| crystal | case | method | remark | result |
|---|---|---|---|---|
| Ar–Ar pair (neutral atoms, isolated) | most stable electronic state found within the spin-unrestricted approach | scalar-relativistic MP2 | less sure, as one determinant describes the pair poorly; unlike r2SCAN's | net number of unpaired electrons at 0.3 Å 0.00; net number of unpaired electrons at 1 Å 0.00 |
| interstitial N in a stack of amorphous SiO2 between Mo(110) electrodes with 1.8 more O per nm² | in the electrode's outer plane at interface 1, 8.9×10¹³ per cm² | r2SCAN meta-GGA | one site in one model | shortest interatomic distance from the N atom to a bonded neighbor, Mo 1.95 angstrom; QTAIM atomic charge of N -1.42 e |
| clean (101) facet of anatase-phase TiO2 | ordered monolayer of the phosphonic acid C2H7O3P (R-PO(OH)2 → RPO3H* + H*, R = ethyl, H* on a surface anion), packing density 5.17 molecules/nm², 2 per supercell | r2SCAN+rVV10 on rev-vdW-DF2 geometries | this kind of calculation missed its lab check; such changes were mostly too negative; protons moved, so the layer isn't quite the equation's product | ΔWF upon coating (vacuum-level offset, band bending not included) -1.57 eV |
| Al–ligand bond scission in Al(N(CH3)2)Br* yielding AlBr* and N(CH3)2* on the Al/Sc-terminated (111) surface of Al3Sc | - | rev-vdW-DF2 | this method missed its lab check; no saddle was found on the path | energy of the highest point on the proposed path relative to the adsorbed reactant 0.68 eV |
| NH2O⁻-mediated Si–N bond breaking in the Si(OH)3-N(SiH3)2 cluster model of silicon nitride in water | plus 3 explicit H2O, etchant conc. 1 M, proceeding associatively | ωB97M-V/C-PCM//B3LYP-D4 | this method missed its lab check; the change with temperature is unreliable; ωB97M-V's Si-N barriers are far below those from measured etch rates | per-bond log10 TST rate (rate in s⁻¹) for 1 M etchant at T = 80 °C 1.6 |
| interstitial C near the interface of SiO2 on the polar faces of 4H-SiC | 1.0 Å into the amorphous SiO2 from interface 1, the Si face, (0001), of 4H-SiC against SiO2, bonded to 1 H + 1 O + 1 Si at charge +2, bonded to 1 O + 3 Si at charge -2, Fermi level at the VBM of 4H-SiC, against graphite | HSE06 hybrid DFT | one site in one model; not checked against measurements | E^f (q = -2) 11.03 eV |
| an O vacancy in amorphous Ga-Zn oxide (Ga:Zn = 1:1) | 162-atom sample no. 2 | HSE06 hybrid DFT | a learned potential made the glass; not checked against measurements; corrected for the glass's own relaxation | macroscopic migration barrier, highest saddle on the easiest long-range path minus deepest-site energy, q = +2 1.82 eV |
| a shorted capacitor of polar (Pca21) Hf0.5Zr0.5O2 (001) between Mo(110) electrodes | 8 cation planes thick, ordered alloy, bcc Mo strained to fit the film, abrupt single-domain model, polarization counted from cubic fluorite, with 1/2 O removed for each outermost cation at its top interface, polarized away from the top interface, at the interface that the polarization points toward | r2SCAN+rVV10 | not checked against measurements; the film reconstructed here | interfacial Zr–Mo contact density (Zr in the film, Mo in the electrode) 13.9 per nm²; shortest contact distance between film Zr and electrode Mo atoms 2.79 angstrom; average Zr(film)–Mo(electrode) contact distance 3.18 angstrom |